First-principles data

According to r²SCAN, Cd₂PdMg₂ (I4/mmm, #139) has a density of 6.54 g/cm³, an energy above competing phases of 116 meV/atom, a cohesive energy of 2.17 eV/atom and a states at Fermi level of 0.34 per eV per atom.

At the r²SCAN level, Nb₄TiC₄ (I4/m, #87) shows a density of 7.03 g/cm³, an energy above competing phases of 18 meV/atom, a cohesive energy of 7.50 eV/atom and a states at Fermi level of 0.42 per eV per atom.

According to r2SCAN+rVV10, Zn₂AsI (I4̄2d, #122) has a density of 5.15 g/cm³, an energy above competing phases of 4 meV/atom and a cohesive energy of 2.34 eV/atom.

According to r²SCAN, Ti₇Zn₈PrF₄₈ (R3̄, #148) has a density of 3.74 g/cm³, an energy above competing phases of 37 meV/atom and a states at Fermi level of 0.23 per eV per atom.

At the r2SCAN+rVV10 level, HgCuAgSiSe₄ (I4̄, #82) shows a density of 6.27 g/cm³, an energy above competing phases of 15 meV/atom and a cohesive energy of 3.27 eV/atom.

At the r2SCAN+U level, Li2FeScO4 (Imma) shows a density of 3.84 g/cm³ and an energy above competing phases of 47 meV/atom.

At the r2SCAN+rVV10 level, Cu2GeTeSe2 (Imm2) shows a density of 5.88 g/cm³, an energy above competing phases of 12 meV/atom, a cohesive energy of 3.59 eV/atom and a states at Fermi level of 0.03 per eV per atom.

According to r2SCAN+rVV10, SnBa₂Te₃ (P3̄m1, #164) has a density of 5.45 g/cm³, an energy above competing phases of 55 meV/atom and a cohesive energy of 4.02 eV/atom.

At the r²SCAN level, scheelite-type RbIO₄ shows a density of 4.02 g/cm³, an energy above competing phases of 93 meV/atom and a cohesive energy of 2.98 eV/atom. Experiment gives it a density of 3.92 g/cm³.

At the r2SCAN+rVV10 level, stannite CdCu₂SiTe₄ (I4̄2m, #121) shows a density of 5.85 g/cm³, an energy above competing phases of 8 meV/atom and a cohesive energy of 3.24 eV/atom. Measurements on it find a density of 5.86 g/cm³ (stannite, 300 K, X-ray).

At the r²SCAN level, ZnCoSb₂ (P3̄m1, #164) shows a density of 8.00 g/cm³, an energy above competing phases of 75 meV/atom, a cohesive energy of 2.86 eV/atom and a states at Fermi level of 0.36 per eV per atom.

At the r²SCAN level, Ir₂VTi (Cmcm, #63) shows a density of 14.01 g/cm³, an energy above competing phases of -7 meV/atom, a cohesive energy of 6.70 eV/atom and a states at Fermi level of 0.55 per eV per atom.